Zn5Y [P6/mmm], r2SCAN lattice parameters and atomic positions
functional: r²SCAN+SOC
average Fermi velocity: 8.22 ×10⁵ m/s

CaNiGe2 [Cmcm], r2SCAN structure, axes c < a < b
functional: DFT (PBEsol)
average Fermi velocity: 6.26 ×10⁵ m/s